Simulation summary

We ran optB88-vdW on Ca2 O6 Pd1 Pt1 [P312, #149] (remark: doubtful) and found that its electron effective mass is 1.63 m_0. When a (101) surface slab of Au2 Ca2 La1 (~8 Å thick, indexed on the ordered crystal's axes) is calculated with rMS-RPBEl, the density of states within about 0.2 eV of the Fermi energy is 0.844 states/eV per atom. When ordered CuAl0.5Ga0.5Br4 [C2, #5] is calculated with evGW0@r2SCAN, the median optical transition energy is 9.877 eV. When La1 Mg1 Pd1 Si2 [I-4m2, #119] is calculated with GGA-PBEsol, the density of states within about 0.4 eV of the Fermi energy is 0.263 states/eV per atom. When Co incorporated on the Pt sublattice (next to 4 Al, 4 Ni and 4 Pt) in Al2 Ni3 Pt4 [C2/m, #12] (on 1 of 16 sublattice sites) is calculated with HSE06 hybrid DFT (remark: doubtful: it relaxed to a cell whose proportions differ from the given one's by over 8%), the density of states within about 0.4 eV of the Fermi energy is 0.253 states/eV per atom, the near-EF spin polarization is -13.14 %, the net spin magnetisation per cell is 14.37 Bohr magnetons and the maximum spin magnetic moment on a single atom is 1.870 Bohr magnetons. We ran r2SCAN+SOC on the Ca2 Rh1 Zn3(10-10) surface [P6_3/mmc, #194] (13.8 Å thin film) (remark: doubtful: it includes the strain energy of another functional's geometry) and found that its γ_surf is 0.79 J/m². When a neutral Al monovacancy (site 2 of 2) in Ag2 Al1 [P-62m, #189] (27-atom cell, Al-rich growth conditions) is calculated with HSE06 hybrid DFT (remark: doubtful: it includes the strain energy of another functional's geometry), the formation enthalpy is 0.32 eV. When a neutral In monovacancy in In2 P2 Ra1 [P6_3/mmc, #194] (30-site supercell, all Δμ = 0 relative to the elemental phases) is calculated with GGA-PBEsol, the formation enthalpy is 3.22 eV.